First-principles data

Within PET-OMat-S (machine-learned potential), HfTiAgCu (P4mm) is found to have an elastic stiffness coefficient c<sub>44</sub> of 78.38 GPa, a VRH Poisson's ratio of 0.291, a polycrystalline longitudinal sound velocity of 4.422 km/s, a S-wave velocity of the polycrystalline material of 2.401 km/s and a θ<sub>D</sub>^el of 310.0 K.

ZrNb<sub>3</sub>C<sub>3</sub> (R3m) was studied in PET-OMat-S (machine-learned potential) (remark: doubtful: the cell is unstable against strain in DFT), where its elastic stiffness coefficient c<sub>44</sub> equals 50.02 GPa, its VRH Poisson's ratio equals 0.328, its polycrystalline longitudinal sound velocity equals 6.595 km/s, its S-wave velocity of the polycrystalline material equals 3.337 km/s and its θ<sub>D</sub>^el equals 471.1 K.

Within PET-OMat-S (machine-learned potential), Mg<sub>3</sub>Zn<sub>4</sub>S<sub>7</sub> (R3m) is found to have an elastic stiffness coefficient c<sub>44</sub> of 20.25 GPa, a VRH Poisson's ratio of 0.319, a polycrystalline longitudinal sound velocity of 5.580 km/s, a S-wave velocity of the polycrystalline material of 2.876 km/s and a θ<sub>D</sub>^el of 345.4 K.

Within PET-MAD-S 1.6 (machine-learned potential), Pb<sub>2</sub>CdSe<sub>2</sub>Te (P-3m1) is found to have an elastic stiffness coefficient c<sub>44</sub> of 26.79 GPa, a VRH Poisson's ratio of 0.330, a polycrystalline longitudinal sound velocity of 3.091 km/s, a S-wave velocity of the polycrystalline material of 1.558 km/s and a θ<sub>D</sub>^el of 169.6 K.

NbNi<sub>3</sub>Si<sub>4</sub> (R3) was studied in MACE-MPA-0 (machine-learned potential), where its elastic stiffness coefficient c<sub>44</sub> equals 54.27 GPa, its VRH Poisson's ratio equals 0.366, its polycrystalline longitudinal sound velocity equals 6.064 km/s, its S-wave velocity of the polycrystalline material equals 2.791 km/s and its θ<sub>D</sub>^el equals 401.6 K.

Within PET-MAD-S 1.6+D3(BJ) (machine-learned potential), Ir<sub>4</sub>SeS<sub>3</sub>F<sub>4</sub> (R3m) is found to have an elastic stiffness coefficient c<sub>44</sub> of 5.42 GPa, a highest Γ-point phonon frequency of the simulation cell of 422.2 cm^-1, an enthalpy of mixing ΔH<sub>mix</sub> from the R3m end members IrSF and IrSeF of -1.039 meV per atom and a VRH Poisson's ratio of 0.328.

Within SevenNet-l3i5+D3(BJ) (machine-learned potential), Al<sub>4</sub>NAs<sub>2</sub>Sb (I-4) is found to have an elastic stiffness coefficient c<sub>44</sub> of 44.46 GPa, a VRH Poisson's ratio of 0.354, a polycrystalline longitudinal sound velocity of 5.850 km/s, a S-wave velocity of the polycrystalline material of 2.781 km/s and a θ<sub>D</sub>^el of 342.5 K.

Within MACE-MPA-0 (machine-learned potential), YSbO<sub>3</sub> (R3m) is found to have an elastic stiffness coefficient c<sub>44</sub> of 18.32 GPa, a VRH Poisson's ratio of 0.332, a polycrystalline longitudinal sound velocity of 4.791 km/s, a S-wave velocity of the polycrystalline material of 2.401 km/s and a θ<sub>D</sub>^el of 303.8 K.

Within SevenNet-0 (machine-learned potential), Ti<sub>3</sub>Ir<sub>2</sub>Pd (P4/mmm) is found to have an elastic stiffness coefficient c<sub>44</sub> of 43.30 GPa, a VRH Poisson's ratio of 0.402, a polycrystalline longitudinal sound velocity of 4.555 km/s, a S-wave velocity of the polycrystalline material of 1.847 km/s and a θ<sub>D</sub>^el of 249.7 K.

PdRuF<sub>6</sub> (R-3) was studied in GGA-PBEsol, where its elastic stiffness coefficient c<sub>44</sub> equals 38.00 GPa, its VRH Poisson's ratio equals 0.246, its polycrystalline longitudinal sound velocity equals 3.568 km/s, its S-wave velocity of the polycrystalline material equals 2.071 km/s and its θ<sub>D</sub>^el equals 292.4 K.

Within PET-MAD-S 1.6 (machine-learned potential), W<sub>3</sub>Mo<sub>3</sub>SnGe (R3) is found to have an elastic stiffness coefficient c<sub>44</sub> of 138.9 GPa, a VRH Poisson's ratio of 0.266, a polycrystalline longitudinal sound velocity of 5.341 km/s, a S-wave velocity of the polycrystalline material of 3.016 km/s and a θ<sub>D</sub>^el of 397.3 K.

Within PET-OMAD-S (machine-learned potential), ordered OsSi<sub>0.75</sub>Ge<sub>0.25</sub> (R3) is found to have an elastic stiffness coefficient c<sub>44</sub> of 55.92 GPa, a VRH Poisson's ratio of 0.358, a polycrystalline longitudinal sound velocity of 4.401 km/s, a S-wave velocity of the polycrystalline material of 2.070 km/s and a θ<sub>D</sub>^el of 290.2 K.